Computed values

1. a-InGaZnO4 (low density, 5.24 g/cc), O atom (bonded to 1 In, 1 Ga and 1 Zn; 2.99 Å from the defect) at interstitial H (charge -1; as a hydroxyl; nearest metals Zn at 2.4 Å, Zn at 2.4 Å, Ga at 2.6 Å, In at 2.9 Å and In at 3.5 Å): LAK on r2SCAN geometries (remark: such values missed their lab check; a learned potential made the glass; it may ionize in a larger cell; metals trap two of the electrons, and in HSE06 such forms are almost never as stable as charge +1) ¹⁷O quadrupole coupling constant (C_Q) 3.98 MHz